Crystal & Symmetry & Case & Functional & Remark & ΔE$_{f}$ [eV] \\
\hline
monoclinic Ba$_{3}$Pt$_{7}$B$_{2}$ & C2/m & neutral vacant Pt site (13-fold site), 36-atom host supercell, chemical potentials taken from the elemental phases & PBEsol & - & 2.1 \\
tetragonal Ti$_{3}$AuAl$_{2}$ & P4/mmm & neutral interstitial H, 24-atom host supercell, chemical potentials taken from the elemental phases & rSCAN & doubtful: it includes the strain energy of another functional's geometry & -0.2 \\